formula	space group	case	theory	remark	result
Tb2Ti2O7	Fd-3m	electrons	HSE06	-	thermoelectric power at 300 K and a carrier density of 1e+18 cm⁻³ -545 μV/K; thermoelectric power at 300 K and a carrier density of 1e+19 cm⁻³ -349 μV/K; thermoelectric power at 300 K and a carrier density of 1e+20 cm⁻³ -170 μV/K; thermoelectric power at 300 K and a carrier density of 1e+21 cm⁻³ -83 μV/K
RhF₃	R3̄c	electrons in the conduction band	HSE06+SOC	-	thermoelectric power at 300 K and a carrier density of 1e+18 cm⁻³ -737 μV/K; thermoelectric power at 300 K and a carrier density of 1e+19 cm⁻³ -539 μV/K; thermoelectric power at 300 K and a carrier density of 1e+20 cm⁻³ -342 μV/K; thermoelectric power at 300 K and a carrier density of 1e+21 cm⁻³ -162 μV/K
La2GeMoO8	I-4	holes	r²SCAN+SOC	The holes are so heavy that they may hop rather than move in bands, which the calculation assumes	thermoelectric power at 300 K and a carrier density of 1e+18 cm⁻³ 782 μV/K; thermoelectric power at 300 K and a carrier density of 1e+19 cm⁻³ 583 μV/K; thermoelectric power at 300 K and a carrier density of 1e+20 cm⁻³ 385 μV/K; thermoelectric power at 300 K and a carrier density of 1e+21 cm⁻³ 190 μV/K
Mg2ZnP2	P3m1	electrons	r²SCAN+SOC	-	thermoelectric power at 300 K and a carrier density of 1e+18 cm⁻³ -492 μV/K; thermoelectric power at 300 K and a carrier density of 1e+19 cm⁻³ -296 μV/K; thermoelectric power at 300 K and a carrier density of 1e+20 cm⁻³ -123 μV/K; thermoelectric power at 300 K and a carrier density of 1e+21 cm⁻³ -44 μV/K
CuNbN2	R-3m	electrons	r²SCAN+SOC	The undoped crystal's own electrons and holes change the coefficient by 10 μV/K or more up to 10¹⁸ per cm³ at 600 K and up to 10¹⁹ at 900 K, and the second set's often at heavier doping and lower temperature too. Those values hang on the gap, and on giving electrons and holes the same relaxation time. r2SCAN usually makes a gap too narrow. HSE06 gives these bands a gap of 1.12 eV	thermoelectric power at 300 K and a carrier density of 1e+18 cm⁻³ -482 μV/K; thermoelectric power at 300 K and a carrier density of 1e+19 cm⁻³ -287 μV/K; thermoelectric power at 300 K and a carrier density of 1e+20 cm⁻³ -123 μV/K; thermoelectric power at 300 K and a carrier density of 1e+21 cm⁻³ -49 μV/K
Er₂O₂S	P3̄m1	electrons in the conduction band	HSE06	-	thermoelectric power at 300 K and a carrier density of 1e+18 cm⁻³ -504 μV/K; thermoelectric power at 300 K and a carrier density of 1e+19 cm⁻³ -309 μV/K; thermoelectric power at 300 K and a carrier density of 1e+20 cm⁻³ -138 μV/K; thermoelectric power at 300 K and a carrier density of 1e+21 cm⁻³ -39 μV/K
β-Ga2O3	C2/m	electrons	HSE06+SOC	-	thermoelectric power at 300 K and a carrier density of 1e+18 cm⁻³ -328 μV/K; thermoelectric power at 300 K and a carrier density of 1e+19 cm⁻³ -147 μV/K; thermoelectric power at 300 K and a carrier density of 1e+20 cm⁻³ -39 μV/K
PbCs₂Cl₆	Fm3̄m	holes in the valence band	r²SCAN+SOC	-	thermoelectric power at 300 K and a carrier density of 1e+18 cm⁻³ 730 μV/K; thermoelectric power at 300 K and a carrier density of 1e+19 cm⁻³ 532 μV/K; thermoelectric power at 300 K and a carrier density of 1e+20 cm⁻³ 335 μV/K; thermoelectric power at 300 K and a carrier density of 1e+21 cm⁻³ 147 μV/K
Ag₂PdS	Cmcm	electrons in the conduction band	HSE06+SOC	-	thermoelectric power at 300 K and a carrier density of 1e+18 cm⁻³ 2 μV/K; thermoelectric power at 300 K and a carrier density of 1e+19 cm⁻³ 2 μV/K; thermoelectric power at 300 K and a carrier density of 1e+20 cm⁻³ 2 μV/K; thermoelectric power at 300 K and a carrier density of 1e+21 cm⁻³ -11 μV/K
RbGeCl₃	P2₁/m	holes in the valence band	r²SCAN+SOC	-	thermoelectric power at 300 K and a carrier density of 1e+18 cm⁻³ 701 μV/K; thermoelectric power at 300 K and a carrier density of 1e+19 cm⁻³ 503 μV/K; thermoelectric power at 300 K and a carrier density of 1e+20 cm⁻³ 306 μV/K; thermoelectric power at 300 K and a carrier density of 1e+21 cm⁻³ 119 μV/K
Nb₄Ca₅O₁₅	P3̄m1	electrons in the conduction band	HSE06+SOC	-	thermoelectric power at 300 K and a carrier density of 1e+18 cm⁻³ -591 μV/K; thermoelectric power at 300 K and a carrier density of 1e+19 cm⁻³ -399 μV/K; thermoelectric power at 300 K and a carrier density of 1e+20 cm⁻³ -244 μV/K; thermoelectric power at 300 K and a carrier density of 1e+21 cm⁻³ -121 μV/K
AlMg₂AgSe₄	I4̄2m	electrons in the conduction band	r²SCAN+SOC	-	thermoelectric power at 300 K and a carrier density of 1e+18 cm⁻³ -286 μV/K; thermoelectric power at 300 K and a carrier density of 1e+19 cm⁻³ -115 μV/K; thermoelectric power at 300 K and a carrier density of 1e+20 cm⁻³ -30 μV/K